Simulation summary

1. Al8PAs5Sb2 in R3m, No. 160: PBEsol average volume per atom 24.1 Å³/atom
2. PtPdS4 in Pca21, No. 29: PBEsol average volume per atom 16.5 Å³/atom
3. CdAg2SiS4 in Pmn21, No. 31: r²SCAN average volume per atom 22.2 Å³/atom
4. C2H2Cl4 in P21/c, No. 14: r2SCAN+D3(BJ) average volume per atom 17.8 Å³/atom